Calculated properties

r2SCAN+rVV10 run on trigonal Mo3 Se4 Te4 V1 (space group P3m1, no. 156) finished: largest local spin magnetic moment μ_spin = 1.115 μ_B
r2SCAN+D3(BJ)-ATM run on monoclinic SrAl₄O₇ (strontium dialuminate) (space group C2/c, no. 15), Te_Al defect (site 1 of 2), on 1 of 8 sublattice sites (remark: doubtful: the result may have an error that comes from the set-up or the analysis) finished: largest local spin magnetic moment μ_spin = 0.206 μ_B
HISS run on In2VO5 (space group Cmcm) finished: largest local spin magnetic moment μ_spin = 0.854 μ_B
HSE06+D3(BJ) run on monoclinic Hf2 Se10 V2 Zr1 (space group C2/m, no. 12), atomically thin sheet, 2-layer-thick film finished: largest local spin magnetic moment μ_spin = 1.692 μ_B
r2SCAN+rVV10 run on hexagonal Cl1 H1 Ni1 O1 (space group P6₃mc, no. 186) finished: largest local spin magnetic moment μ_spin = 1.654 μ_B
r2SCAN+rVV10 run on CdCo2F6 (space group P-31m) finished: largest local spin magnetic moment μ_spin = 2.692 μ_B
TASK run on RbMg4Sb3 (space group P4/mmm), neutral Sb vacancy (4-fold site), 32-atom cell finished: largest local spin magnetic moment μ_spin = 0.034 μ_B
HSE06 run on tetragonal Ac1 Fe1 O4 Sr1 (space group I4mm, no. 107) finished: largest local spin magnetic moment μ_spin = 4.113 μ_B
LDA+U run on trigonal Ba3 Hf1 Mn1 O9 Ti1 (space group P3m1, no. 156) finished: largest local spin magnetic moment μ_spin = 2.982 μ_B
r2SCAN+D3(BJ) run on HfZr3S7Se (space group P3m1), Nb substituting for Zr (site 1 of 3), 1 in 9 finished: largest local spin magnetic moment μ_spin = 0.516 μ_B
LDA+U run on rhombohedral F6 Mn1 Ni1 (space group R-3, no. 148), (11-20)-oriented surface, 12.4-Å-thick slab finished: largest local spin magnetic moment μ_spin = 3.295 μ_B
optB88-vdW+U run on hexagonal Mo3 S6 Se2 V1 (space group P-6m2, no. 187) finished: largest local spin magnetic moment μ_spin = 1.168 μ_B
vdW-DF-cx run on Cs2KCr3Te6 (space group C2/m) finished: largest local spin magnetic moment μ_spin = 3.231 μ_B
HISS run on Li2EuGeS4 (space group I-42m) finished: largest local spin magnetic moment μ_spin = 6.946 μ_B
MS-PBEl run on Zr2VN2 (space group C2/m), (100) surface, 9.0 Å film (remark: doubtful: differences from other cells or methods may come from unequal k-meshes, smearings or other settings) finished: largest local spin magnetic moment μ_spin = 2.122 μ_B
r2SCAN run on hexagonal Cl1 Co1 H1 O1 (space group P6₃mc, no. 186), (11-20)-oriented surface, 6.6-Å-thick slab finished: largest local spin magnetic moment μ_spin = 2.578 μ_B
TASK run on D019 Co₃Pt, (0001)-oriented surface, 8.2-Å-thick slab finished: largest local spin magnetic moment μ_spin = 2.122 μ_B
BEEF-vdW run on tetragonal Cl5 Co1 Cs3 (space group I4/mcm, no. 140) finished: largest local spin magnetic moment μ_spin = 2.446 μ_B; vs observed: ordered moment = 3.2 μB (tetragonal, for Co, neutron diffraction)
HSE06 run on MnCu4In (space group P63mc), (10-10) surface, 4.2 Å film (remark: doubtful: the result may have an error that comes from the set-up or the analysis) finished: largest local spin magnetic moment μ_spin = 4.458 μ_B
LDA run on rhombohedral Cl6 Li1 Na2 Tl1 (space group R3, no. 146), neutral V_Na defect (site 1 of 2), calculated in a cell of 40 atoms (remark: doubtful: the cell's symmetry or starting geometry may have kept it from a lower structure) finished: largest local spin magnetic moment μ_spin = 0.156 μ_B
PBEsol run on orthorhombic NiV₂O₆ (nickel metavanadate) (space group Amm2, no. 38) finished: largest local spin magnetic moment μ_spin = 1.493 μ_B
r2SCAN run on tetragonal GdSF (gadolinium fluorosulfide) (space group P4/nmm, no. 129) finished: largest local spin magnetic moment μ_spin = 6.968 μ_B
WC run on tetragonal ordered Sc₀.₈Al₀.₂N (space group I4/m, no. 87), neutral V_Sc defect, calculated in a cell of 30 atoms finished: largest local spin magnetic moment μ_spin = 0.296 μ_B
optB86b-vdW+U run on triclinic B1 Cr1 F6 In1 (space group P1, no. 1) finished: largest local spin magnetic moment μ_spin = 3.806 μ_B